Calculated properties

- clean Si(001)-2×1 with rebonded SB steps, reaction SiH3Cl(g) → SiH2Cl* + H* (dissociative adsorption) at the two atoms of the upper terrace's last dimer (bare Si and bare Si), 4.73 nm² cell: transition-state theory on HSE06-D3(BJ)//r2SCAN+rVV10 (remark: r2SCAN+rVV10 missed its lab check on barriers; the steps were kept buckled, though a level form with spins is lower in some methods) lg(k/s⁻¹), adsorbed state → TS, at 800 °C 10.8, lg(k/s⁻¹), adsorbed state → TS, at 1000 °C 10.9
- bare Mo(110), N atom (bonded to H and 2 C, and to Mo of the surface) of intact adsorbed pyrrole, coverage 0.89 per nm²: r2SCAN+rVV10 length of the N–H bond 1.02 Å, length of the N–C bond 1.47 Å, nitrogen–molybdenum bond distance to the surface 2.20 Å, height above the topmost non-hydrogen atom of the adsorbate-free surface 2.2 Å
- Si-O bond-breaking step in wet etching of low-k OSG (modeled by the Si(CH3)2F-OSiH3 cluster) by HF plus H3O⁺ in water, 3 further explicit waters, etchant at 1 mol/L, its parts already together, direct path with no adduct: B3LYP-D4/C-PCM (remark: this method missed its lab check; a lower path may exist) ΔG at 25 °C from the lower to the upper of the two points defining the ωB97M-V barrier 96.3 kJ/mol
- adsorbed AlBr2Cl on Al-terminated Al3Ta(110): optB88-vdW//rev-vdW-DF2 (remark: the same calculation in rev-vdW-DF2 missed its lab check) adsorption energy E_ads (negative = bound) -2.37 eV, formation energy taking Al(s), HBr(g), HCl(g) and H2(g) as the reference states -5.64 eV
- O-covered Ir(111) (0.25 ML, fcc sites, 2×2), surface Ir atom (bonded to 9 Ir, and to O of the adsorbate; 1.2 Å below the adsorbate-free surface's top heavy atom) beside intact adsorbed iPrOH, coverage 0.98 per nm²: r2SCAN on r2SCAN+rVV10 geometries Ir Bader charge (ground state) 0.14 e, atoms-in-molecules (AIM) charge on Ir with the core vacancy present and its charge counted -0.03 e
- a-HfO2 (6.7 OH/nm²), reaction O-H* + HfCp(NMe2)3 → O-Hf(C5H5)(NMe2)2* + HNMe2 (HfCp(NMe2)3 = (cyclopentadienyl)tris(dimethylamido)hafnium) at a full inhibitor layer of 2,2,6,6-tetramethyl-3,5-heptanedione (enol) (bound by Hthd + OH* → C11H19O2* + H2O; 1.7 per nm²), 1.19 nm² cell, gas at 10 Pa: transition-state theory on rev-vdW-DF2//r2SCAN+rVV10 (remark: not checked against measurements; from a constrained structure, not a true saddle; one patch of a glass that a learned potential made; the final products' energy is unknown; with estimated vibrations) log10 of the site-normalized net reaction rate in s⁻¹ at 150 °C, with competing channels neglected -53.8, log10 of the site-normalized net reaction rate in s⁻¹ at 250 °C, with competing channels neglected -44.9, log10 of the site-normalized net reaction rate in s⁻¹ at 350 °C, with competing channels neglected -38.8
- gas-phase dissociation Te(SiMe3)⁺ → Te + SiMe3⁺: ωB97M-V//ωB97X-D3(BJ) (remark: not checked against measurements) ΔE_diss(0 K) 1.09 eV
- bare (0001)-oriented ruthenium surface, ordered monolayer of the thiol C6H6S (R-SH → RS* + ½ H2, R = phenyl), 4.54 molecules per nm², 2 per cell: rev-vdW-DF2 (remark: this kind of calculation missed its lab check) monolayer height, measured from the uncoated surface's highest atom to the molecules' highest atom with H omitted 6.3 Å
- gas-phase reaction WCl5(NCMe) → WCl5 + MeCN, NCMe: acetonitrile: a collision-limit estimate on PBE0-D3(BJ) (remark: not checked against measurements; spin-orbit coupling is treated only roughly) log10(k∞,max/s⁻¹) at 200 °C 8.3, log10(k∞,max/s⁻¹) at 300 °C 9.8, log10(k∞,max/s⁻¹) at 400 °C 10.8
- a-SiO2 (4.1 OH/nm²), reaction O-H* + Ru(EtCp)2 → O-Ru(EtCp)* + EtCpH (Ru(EtCp)2 = bis(ethylcyclopentadienyl)ruthenium) at a full inhibitor layer of acetylacetone (enol) (bound by Hacac → C5H7O2* + H*; 0.7 per nm²), 1.45 nm² cell: r2SCAN+rVV10 (remark: not checked against measurements; one patch of a glass that a learned potential made; the slab has a lower form) transition-state level, with the zero of energy at the separated reactants 0.93 eV, transition-state energy relative to the adsorbed state 1.99 eV, reaction energy from the separated reactants to the adsorbed products -0.26 eV, reaction energy including product desorption, relative to the separated reactants 1.93 eV
- amorphous InGaZnO4 quenched at 270 K/ps, In atom (bonded to 5 O at 2.07 to 2.20 Å), defect-free, quenched sample 6: r²SCAN (remark: such values missed their lab check, which had only other elements; a learned potential made the glass) ¹¹⁵In NQCC (C_Q) 354 MHz, quadrupole asymmetry parameter η 0.13
- gaseous GeH3GeH3: ωB97X-D3(BJ) net dipole moment 0.00 D
- Si2N• center near the Si2N2O/Si(001) interface, 4.6 Å into the amorphous Si2N2O from interface 1: TASK (remark: one site in one model; shallow levels aren't counted) defect charge stable across the Si bandgap -1 e
- the gas-phase protolysis BBr3 + N2H4 → BBr2NHNH2 + HBr: ωB97M-V//ωB97X-D3(BJ) (remark: this method missed its lab check on activation energies) Δ‡H at 298 K (singlet PES, referenced to separated reactants) -19.9 kJ/mol
- β-Si3N4 [P63/m], Ti on Si's site, net spin 1 μB at charge -1 and 2 μB at charge -2: HSE06 + one-dimensional multiphonon theory (remark: other routes probably dominate; depends on where the coupling is taken; such values missed their lab check badly, and real capture can be far faster) direct multiphonon-emission cross section for conduction-band electron capture at room temperature, q = -1 1e-20 cm², direct multiphonon-emission cross section for conduction-band electron capture at 150 K, q = -1 1.5e-21 cm², direct multiphonon-emission cross section for conduction-band electron capture at 450 K, q = -1 2.5e-20 cm², nonradiative electron capture coefficient at room temperature, direct multiphonon emission, for a center initially in charge state -1 1.4e-13 cm³/s, local Arrhenius activation energy of the electron-capture cross-section σ_n at about 300 K, trap charge -1 before capture 0.06 eV
- Sc in place of one Si atom 4.9 Å below the Ni/Si-terminated NiSi(111) surface, axes b < a < c: BEEF-vdW on rescaled rev-vdW-DF2 geometries (remark: the same calculation in rev-vdW-DF2 missed its lab check on pure metals) E_f(Sc_Si) with respect to solid Sc and Si -0.03 eV
- Si-N bond scission by aqueous H2SO4 in SiF3-N(SiH3)2 (a model cluster for Si3N4), 3 further explicit waters, etchant at 1 mol/L, its parts already together, associative path: LC-ωPBE-D3(BJ)/SMD//B3LYP-D4 (remark: this method missed its lab check; no saddle was found, so a constrained structure stands in for it) Gibbs energy of activation Δ‡G for TS1 measured from the isolated reactants (formation of the Si-O bond, 25 °C) 52.4 kJ/mol
- the reaction ScI* + H* → Sc* + HI* on Al/Sc-terminated Al3Sc(111): r2SCAN+rVV10//rev-vdW-DF2 (remark: this method puts whole depositions too far uphill) ΔE of reaction with adsorbates at infinite separation 2.92 eV
- non-crystalline Si4O5N2, reaction Si-N + HF → Si-F + H-N of one molecule with one Si-N bond, at one 1.84 Å bond picked for a low product, with the attacked Si bonded to 3 O and 1 N, and the leaving N to 3 Si at angles of 110° and 142° to the bond: r2SCAN+rVV10 (remark: barely checked against measurements; a learned potential made the glass; probably about 0.2 eV too low, to judge by coupled cluster on molecules) saddle-point energy (isolated molecule + pristine glass taken as zero) 0.18 eV, activation energy relative to the molecule's lowest-energy state next to the bond 0.33 eV
- fluorinated (110) surface of rutile SnO2 bearing 4.7 terminal and 4.7 bridging F atoms per nm², following uptake of 4.7 HF molecules per nm², reaction HF(g) → HF(surface, split or whole), 1.29 nm² cell: rev-vdW-DF2//r2SCAN+rVV10 (remark: not checked against measurements; a rebuilt layer, which a real surface needn't reach; sensitive to the slab's thickness) integral reaction energy at this coverage, averaged from zero coverage -0.47 eV, mean differential reaction energy over the coverage step from 3.1 per nm² to this coverage -0.45 eV
- gaseous pyrazine: B2GP-PLYP-D3(BJ)//ωB97X-D3(BJ) (remark: more diffuse functions might bind the anion more; the ion is at best metastable) adiabatic electron affinity (AEA) -0.08 eV
- interstitial Mo in amorphous SiBCN containing 8% H, mean over cells' lowest sites: r2SCAN+rVV10 on r2SCAN geometries (remark: not checked against measurements; the glass is a bond-switching model; charge or spin leaves the guest in some cells; the guest binds to a flaw of the glass in some cells; a charge between them is left out, as it didn't stay on the guest; inside a band) (+2/+4) level relative to the valence band maximum -0.51 eV
- amorphous Ga-Zn mixed oxide with a molar Ga-to-Zn ratio of 1:5, O atom (neighbours Zn at 1.92 Å (which has 3 O), Zn at 1.93 Å (3 O), Zn at 1.93 Å (4 O), Zn at 2.28 Å (4 O); 3.29 Å from the defect) at an O vacancy (charge +1; the missing O was bonded to 4 Zn; nearest metals Zn at 1.8 Å, Zn at 2.3 Å, Zn at 2.5 Å, Zn at 2.7 Å and Zn at 3.1 Å): HSE06 on r2SCAN geometries (remark: not checked against measurements; a learned potential made the glass; it may ionize in a larger cell; this form is never the stable one in HSE06) contact hyperfine parameter for O-17 -39.3 MHz, principal ¹⁷O hyperfine coupling constant of smallest magnitude -32.9 MHz, intermediate-magnitude ¹⁷O A-tensor principal component -33.2 MHz, largest-magnitude principal value of the ¹⁷O hyperfine tensor -51.8 MHz
- gaseous TeOF3, name: trifluorooxotellurium: binary-encounter-Bethe (BEB) theory on Hartree-Fock orbitals with an ωB97M-V threshold (remark: not checked against measurements) k_iz (Maxwellian, T_e = 2 eV) 1.9e-17 m³/s, k_iz (Maxwellian, T_e = 3 eV) 3e-16 m³/s, k_iz (Maxwellian, T_e = 5 eV) 3.5e-15 m³/s, k_iz (Maxwellian, T_e = 10 eV) 2.9e-14 m³/s
- gaseous 2-C5F8, name: octafluoro-2-pentyne: PBE0-D3(BJ)//ωB97X-D3(BJ) first vertical ionization energy 12.18 eV, adiabatic ionization potential 11.39 eV
- gaseous Nb2I10 in the saturated vapor over solid Nb2I10, molecular crystal, space group P-1, 1 formula unit per primitive cell: r2SCAN+rVV10//rev-vdW-DF2 (remark: the same calculation in rev-vdW-DF2 missed its lab check on differences between like compounds; melting and decomposition are ignored; the crystal's vibrations may need more k-points) mole fraction in the saturated vapor at a total pressure of 1 Torr 9.7e-07
- δ-Al3Pd2 [P-3m1], r2SCAN structure: GGA-PBEsol ⟨v_F⟩ 9.81 ×10⁵ m/s
- aqueous-phase reaction of HF plus HCl with the low-k SiCOH model cluster Si(CH3)(OH)2–OSiH3 that breaks the Si–O bond, 3 further explicit waters, etchant at 1 mol/L, its parts already together, an alternative to the lowest path found, associative path: ωB97M-V/C-PCM//B3LYP-D4 (remark: this method missed its lab check) ΔG‡ at 25 °C (maximum rise in G from the reactants or any prior minimum) 59.8 kJ/mol
- adsorbed NH on the Ru/Si-terminated (110) surface of CsCl-type RuSi: rev-vdW-DF2 (remark: this method missed its lab check) formation energy referenced to gas-phase NH3 and H2 -0.10 eV
- amorphous In-Ga-Zn oxide (In:Ga:Zn = 1:1:4), O atom (bonded to 2 Ga and 1 Zn; 2.48 Å from the defect) at interstitial H (charge -1; as H on metal; nearest metals Ga at 1.5 Å, Ga at 2.3 Å, Zn at 2.5 Å, Zn at 3.0 Å and Ga at 3.1 Å): r²SCAN (remark: not checked against measurements; a learned potential made the glass; usually not the lowest form at this charge; without the cell's charged background, about 0.2 eV higher per unit of positive charge; with the core hole its sign may differ) initial-state O 1s core-level binding energy shift relative to the O average in the defect-free film -0.09 eV, initial-state oxygen 1s core-electron binding energy minus that of the same atom without the defect -0.10 eV
- CH3C(O)2N(a) → CH3C(O)O(a) + N(a) on the Cu(111) facet: harmonic transition-state theory on rev-vdW-DF2 (remark: this method missed its lab check on barriers) log10 of the forward rate coefficient in s⁻¹ at 200 °C 10.4, log10 of the forward rate coefficient in s⁻¹ at 300 °C 10.9, log10 of the forward rate coefficient in s⁻¹ at 400 °C 11.3, common logarithm of the rate constant of the back reaction in s⁻¹ per site, at 300 °C and unit coverages 1.9
- CuAu-ordered Ga0.5Al0.5As, F atom occupying an As lattice site (F(As)), an ordered alloy: HSE (0/+2) level relative to the valence band maximum 0.72 eV, (0/+2) level's depth below the conduction band minimum 1.12 eV, (−2/0) level relative to the valence band maximum 1.52 eV, (−2/0) level's depth below the conduction band minimum 0.32 eV